First-principles data

DFT-PBE run on NaPb3 in Pm-3m (remark: doubtful) finished: density of states N(E) averaged over approximately EF ± 0.2 eV = 0.535 states/eV per atom, mean carrier speed at the Fermi energy = 5.733 10⁵ m/s
WC run on YTaTe4 in P-6m2, at 1.5 GPa finished: density of states N(E) averaged over approximately EF ± 0.2 eV = 0.936 states/eV per atom
PBE+D3(BJ) run on WAs2 in I4/mmm finished: density of states N(E) averaged over approximately EF ± 0.2 eV = 0.618 states/eV per atom, mean carrier speed at the Fermi energy = 5.689 10⁵ m/s
DFT-PBEsol run on CsCl-type LiPd finished: density of states N(E) averaged over approximately EF ± 0.2 eV = 0.344 states/eV per atom, mean carrier speed at the Fermi energy = 7.377 10⁵ m/s
WC run on ordered WTe0.75S1.25, two-dimensional crystal, +0.75% biaxial strain in its plane finished: density of states N(E) averaged over approximately EF ± 0.2 eV = 0.216 states/eV per atom
PW91 run on HfNi2Si2 in I4/mmm, -2% uniaxial strain along [001] finished: density of states N(E) averaged over approximately EF ± 0.2 eV = 0.484 states/eV per atom
DFT-PBE run on Co2Pt3Ni3 in Pmmm finished: density of states N(E) averaged over approximately EF ± 0.2 eV = 1.352 states/eV per atom, spin polarization P close to the Fermi level = -64.71 %, largest on-site spin moment = 1.829 μB
MS2 run on ScN in Fm-3m, on the lattice of TiN finished: density of states N(E) averaged over approximately EF ± 0.2 eV = 0.021 states/eV per atom
DFT-r2SCAN run on Zr2PtNiSi4 in Pm, +2% biaxial strain in the (001) plane, other dimensions held finished: density of states N(E) averaged over approximately EF ± 0.2 eV = 0.292 states/eV per atom
DFT-PBEsol run on BaHfPCl in R3m finished: density of states N(E) averaged over approximately EF ± 0.2 eV = 0.342 states/eV per atom, mean carrier speed at the Fermi energy = 3.131 10⁵ m/s
DFT-r2SCAN run on CoNi3Si4 in Pm, at 8 GPa finished: density of states N(E) averaged over approximately EF ± 0.2 eV = 0.266 states/eV per atom
rSCAN run on NiZnSb in F-43m, +1.5% uniaxial strain along [111] finished: density of states N(E) averaged over approximately EF ± 0.2 eV = 0.353 states/eV per atom, mean carrier speed at the Fermi energy = 8.859 10⁵ m/s